Computed values

r2SCAN run on Zn₂SnO₄ (P₄₁₂₂) doped with 3.1×10^21 cm^-3 Hf on Zn sites (12.5% substitution), neutral periodic dopants (6 O neighbours), undoped r2SCAN lattice, 1 site symmetry (remark: not checked against measurements; another form is close in energy, and other methods may prefer it) finished: (c − c₀)/c₀ expected on cell optimisation = 1.488 %, basal-plane strain upon cell relaxation = 1.337 %, dopant-induced linear strain normalized to dopant density = 4.50 Å³, calculated bandgap shift caused solely by the dopants' lattice strain = -0.176 eV
r2SCAN+rVV10 run on 2H-MoSe2 (P63/mmc) with Os on 4.17% of the Mo sites (6.7×10²⁰ cm⁻³), bulk layered crystal, periodic array of neutral dopants, at the undoped r2SCAN+rVV10 lattice, site symmetry mm2 (remark: not checked against measurements; another form is close in energy, and other methods may prefer it) finished: (c − c₀)/c₀ expected on cell optimisation = -0.080 %, basal-plane strain upon cell relaxation = 0.083 %, dopant-induced linear strain normalized to dopant density = 0.43 Å³, calculated bandgap shift caused solely by the dopants' lattice strain = -0.005 eV
r2SCAN run on InGaZnO₄:Pb (R3m, 25% substitution on the Zn site, [Pb] = 3.1×10²¹ cm⁻³), Ga and Zn separated into different layers, periodic neutral dopants, undoped r2SCAN lattice parameters, site sym. m (remark: not checked against measurements; the host is distorted throughout the cell) finished: (c − c₀)/c₀ expected on cell optimisation = 3.375 %, basal-plane strain upon cell relaxation = 0.706 %, dopant-induced linear strain normalized to dopant density = 5.20 Å³, calculated bandgap shift caused solely by the dopants' lattice strain = -0.230 eV
r2SCAN run on Si3Ge (P-4m2) with Sn on 1.04% of the Si sites (3.8×10²⁰ cm⁻³), ordered alloy, periodic array of neutral dopants, site beside 2 Si and 2 Ge, at the undoped r2SCAN lattice, site symmetry mm2 (remark: not checked against measurements; another form is close in energy, and other methods may prefer it) finished: (c − c₀)/c₀ expected on cell optimisation = 0.154 %, basal-plane strain upon cell relaxation = 0.153 %, dopant-induced linear strain normalized to dopant density = 4.08 Å³, calculated bandgap shift caused solely by the dopants' lattice strain = 0.010 eV